First-principles data

Crystal  Symmetry  Method  Result
CrAg₂O₅  C2/c  r2SCAN  avg. Bader vol. (Ag) 16.6 Å³; avg. Bader vol. (Cr) 7.2 Å³; avg. Bader vol. (O) 14.4 Å³
Pd₄Mg₃Y₂  P3̄m1  r2SCAN  avg. Bader vol. (Y) 15.2 Å³; avg. Bader vol. (Mg) 7.3 Å³; avg. Bader vol. (Pd) 30.3 Å³
SnZnP₄O₁₂  C2/c  r2SCAN  avg. Bader vol. (Zn) 9.0 Å³; avg. Bader vol. (Sn) 18.0 Å³; avg. Bader vol. (P) 3.0 Å³; avg. Bader vol. (O) 16.5 Å³
BiSr₂SbS₅  Cmc2₁  r2SCAN+rVV10  avg. Bader vol. (Sr) 19.5 Å³; avg. Bader vol. (Bi) 22.1 Å³; avg. Bader vol. (Sb) 22.5 Å³; avg. Bader vol. (S) 29.7 Å³
CoMn₄V₃  P4/mmm  r2SCAN  avg. Bader vol. (V) 11.3 Å³; avg. Bader vol. (Mn) 13.7 Å³; avg. Bader vol. (Co) 13.2 Å³
CaAs₂S₄  P1  r2SCAN+rVV10  avg. Bader vol. (Ca) 13.9 Å³; avg. Bader vol. (As) 18.7 Å³; avg. Bader vol. (S) 28.3 Å³
C₂₄H₁₂I₄N₂  P1̄  r2SCAN+rVV10  avg. Bader vol. (C) 11.4 Å³; avg. Bader vol. (H) 6.7 Å³; avg. Bader vol. (N) 15.5 Å³; avg. Bader vol. (I) 41.8 Å³
Gd₂NBr₃  P1̄  r2SCAN+rVV10  avg. Bader vol. (Gd) 17.1 Å³; avg. Bader vol. (N) 16.2 Å³; avg. Bader vol. (Br) 35.8 Å³
P2Se  Pm  r2SCAN+rVV10  avg. Bader vol. (P) 21.5 Å³; avg. Bader vol. (Se) 29.9 Å³
Ni2Zn  Pnma  r2SCAN  avg. Bader vol. (Ni) 11.4 Å³; avg. Bader vol. (Zn) 10.8 Å³
Ga₂SrTe₄  I4/m  r2SCAN+rVV10  avg. Bader vol. (Sr) 24.1 Å³; avg. Bader vol. (Ga) 16.7 Å³; avg. Bader vol. (Te) 44.4 Å³
Ca4In3  R-3  r2SCAN  avg. Bader vol. (Ca) 16.5 Å³; avg. Bader vol. (In) 46.9 Å³
ordered ZnIn₁.₅Ga₄.₅  Immm  r2SCAN  avg. Bader vol. (Zn) 16.1 Å³; avg. Bader vol. (In) 23.0 Å³; avg. Bader vol. (Ga) 19.0 Å³
InZnHfMg  Pmmm  r2SCAN  avg. Bader vol. (Mg) 6.3 Å³; avg. Bader vol. (Hf) 19.5 Å³; avg. Bader vol. (Zn) 22.5 Å³; avg. Bader vol. (In) 28.4 Å³
CoAcH₆  R3̄m  r2SCAN  avg. Bader vol. (Ac) 22.6 Å³; avg. Bader vol. (Co) 11.0 Å³; avg. Bader vol. (H) 6.8 Å³
SnPd₂P  Pnma  r2SCAN  avg. Bader vol. (Pd) 17.2 Å³; avg. Bader vol. (Sn) 21.1 Å³; avg. Bader vol. (P) 15.6 Å³
GaPtNi₂  P4/mmm  r2SCAN  avg. Bader vol. (Ni) 10.9 Å³; avg. Bader vol. (Pt) 17.6 Å³; avg. Bader vol. (Ga) 10.6 Å³
La3Ni2In7  Cmmm  r2SCAN  avg. Bader vol. (La) 24.5 Å³; avg. Bader vol. (Ni) 18.4 Å³; avg. Bader vol. (In) 27.0 Å³
AlLa₇  Fm3̄m  r2SCAN  avg. Bader vol. (La) 32.4 Å³; avg. Bader vol. (Al) 38.2 Å³
Y3Mg2RhIr2Zn  Amm2  r2SCAN  avg. Bader vol. (Y) 15.5 Å³; avg. Bader vol. (Mg) 6.8 Å³; avg. Bader vol. (Rh) 33.5 Å³; avg. Bader vol. (Ir) 34.2 Å³; avg. Bader vol. (Zn) 16.9 Å³
Ir₅MgSc₄  P4/mmm  r2SCAN  avg. Bader vol. (Sc) 9.3 Å³; avg. Bader vol. (Mg) 5.0 Å³; avg. Bader vol. (Ir) 23.9 Å³
BaScCo4P4  P4/mmm  r2SCAN  avg. Bader vol. (Ba) 24.5 Å³; avg. Bader vol. (Sc) 10.5 Å³; avg. Bader vol. (Co) 11.4 Å³; avg. Bader vol. (P) 17.8 Å³
Ga₂Ta₄N  Pbam  r2SCAN  avg. Bader vol. (Ta) 16.0 Å³; avg. Bader vol. (Ga) 17.1 Å³; avg. Bader vol. (N) 9.9 Å³
Sn₂AuCuSe₄  Fmm2  r2SCAN+rVV10  avg. Bader vol. (Cu) 13.4 Å³; avg. Bader vol. (Au) 25.7 Å³; avg. Bader vol. (Sn) 22.1 Å³; avg. Bader vol. (Se) 28.2 Å³
V₄O₃F₉  P1  r2SCAN+U  avg. Bader vol. (V) 7.1 Å³; avg. Bader vol. (O) 14.9 Å³; avg. Bader vol. (F) 13.9 Å³
InAgAs₂Se₆  P3̄1c  r2SCAN+rVV10  avg. Bader vol. (Ag) 20.0 Å³; avg. Bader vol. (In) 17.2 Å³; avg. Bader vol. (As) 18.1 Å³; avg. Bader vol. (Se) 30.3 Å³
Sc3RuGa2  P4/mmm  r2SCAN  avg. Bader vol. (Sc) 11.3 Å³; avg. Bader vol. (Ru) 24.4 Å³; avg. Bader vol. (Ga) 24.4 Å³
FeCuFrF₆  P1  r2SCAN+U  avg. Bader vol. (Fr) 40.8 Å³; avg. Bader vol. (Cu) 8.7 Å³; avg. Bader vol. (Fe) 7.2 Å³; avg. Bader vol. (F) 14.3 Å³
Sc3Sb2Te  Immm  r2SCAN+rVV10  avg. Bader vol. (Sc) 12.3 Å³; avg. Bader vol. (Sb) 38.2 Å³; avg. Bader vol. (Te) 37.7 Å³
Fe7Se8  P3121  r2SCAN  avg. Bader vol. (Fe) 11.3 Å³; avg. Bader vol. (Se) 24.6 Å³
Al₄Rh₅Ni  P4/mmm  r2SCAN  avg. Bader vol. (Ni) 10.4 Å³; avg. Bader vol. (Rh) 20.1 Å³; avg. Bader vol. (Al) 5.0 Å³
VCuTe₂  P2₁/m  r2SCAN  avg. Bader vol. (Cu) 14.8 Å³; avg. Bader vol. (V) 12.2 Å³; avg. Bader vol. (Te) 32.6 Å³